Simulation summary

Task: estimate the r2SCAN+rVV10 result for polar orthorhombic (Pca21) Hf0.5Zr0.5O2 with La on 6.25% of the cation sites and Ta on 6.25% of the cation sites (clamped to the polar phase's (001) plane at +2% biaxial strain, in its own lowest orientation, one quasi-random Hf14Zr14La2Ta2O64 cell).
Answer: effective coordination number of La 6.8, mean bond length of La 2.388 Å, effective coordination number of Hf 6.4, mean bond length of Hf 2.136 Å, effective coordination number of Zr 6.6 and mean bond length of Zr 2.154 Å